Within r2SCAN meta-GGA, SrBi2O6 [P-31m, #162] (at T = 600 K) is found to have a median free path (heat carriers) of 18 nm, a median speed (heat carriers) of 2.2 km/s and a median lifetime (heat carriers) of 7.4 ps.
Within r2SCAN+rVV10, lithium aluminum layered double hydroxide chloride [P6_3/mcm, #193] is found to have a volume of 9.9 Å³/atom.
Within r2SCAN+rVV10 and r2SCAN, ZnAlSbTe [R3m] is found to have a strongest Raman line of 325 cm-1, a strongest Raman line percent of area of 33, a strongest Raman line efficiency of 410 ×10⁻⁹ per cm per sr, a total Raman efficiency of 1300 ×10⁻⁹ per cm per sr and a mean electronic permittivity of 9.02.
Within r2SCAN+rVV10, Sr2OI2 [Ibam] is found to have an energy of formation of -2.43 eV/atom.
Lu3Y5O12 [P1, #1] was studied in r2SCAN meta-GGA (remark: signs depend on the cell's orientation), where its Pockels coefficient (r61) equals 0.03 pm/V, its Pockels coefficient (r51) equals 0.02 pm/V, its Pockels coefficient (r23) equals 0.02 pm/V, its Pockels coefficient (r52) equals -0.01 pm/V, its Pockels coefficient (r63) equals -0.01 pm/V and its Pockels coefficient (r22) equals -0.01 pm/V.
Within HSE06 + spin-orbit coupling, n-type carriers in potassium tetraselenoantimonate [R3c, #161] is found to have a Seebeck coefficient at 300 K (doping 1e+18 per cm³) of -442 μV/K, a Seebeck coefficient at 300 K (doping 1e+19 per cm³) of -249 μV/K, a Seebeck coefficient at 300 K (doping 1e+20 per cm³) of -91 μV/K and a Seebeck coefficient at 300 K (doping 1e+21 per cm³) of -45 μV/K.
Holes in CuHgInTe3 [Cm] was studied in HSE06 + spin-orbit coupling, where its highest power factor over relaxation time (with a coefficient of at least 100 microvolt per K, 300 K) equals 4.1 ×10¹⁰ W/(m K² s) and its highest power factor over relaxation time (with a coefficient of at least 100 microvolt per K, 600 K) equals 15 ×10¹⁰ W/(m K² s).
Within r2SCAN + spin-orbit coupling, chalcopyrite BeSiP2 is found to have a undoped Seebeck coefficient with scattering by density of states (900 K) of -290 μV/K.
Within r2SCAN+U, Bi2MnF8 [C2/m, #12] (remark: has imaginary modes) is found to have a most imaginary phonon frequency of -50 cm-1, a highest phonon frequency of 469 cm-1 and a highest longitudinal phonon frequency at gamma of 469 cm-1.
MnF4 [I41/a] (at 300 K) was studied in r2SCAN+U, where its cubic forces at classical thermal displacements percent of harmonic equals 17, its four phonon percent of heat carrying phonons scattering equals 19 and its tunnelling percent of conductivity equals 20.
Within r2SCAN+rVV10, KCeGeSe4 [P2_1, #4] is found to have an energy of formation of -1.33 eV/atom.
Within r2SCAN meta-GGA, LuBiO4 [C2/c, #15] (at T = 600 K) is found to have a lattice thermal conductivity of 2.1 W/(m K), an isotopically pure lattice thermal conductivity of 2.1 W/(m K), a lattice thermal conductivity in 100 nm grains of 1.8 W/(m K), a lattice thermal diffusivity of 0.68 mm²/s, an isochoric heat capacity of 3.06 MJ/(m³ K) and a heat capacity weighted anharmonic linewidth percent of frequency of 6.4.